Computed values

hcp-Ru Σ7 (0001) twist GB with H at the boundary, 0.75 solute atoms per nm²; RPBE (remark: the same calculation in r2SCAN missed its lab check); ΔE_seg of the lowest-energy segregation site vs. the most stable bulk Ru site (negative = favourable) -0.20 eV